Simulation summary

[r²SCAN] Ba2NiF6 (I4/mmm): largest spin moment on one atom = 1.773 μB [measured: ordered moment 1.9 μB (tetragonal, for Ni, 4.2 K)]
[r2SCAN+SOC] Cr2Se2ClI (Pmm2), +1% biaxial strain in the (001) plane: largest spin moment on one atom = 3.168 μB, largest orbital moment on one atom, in size = 0.020 μB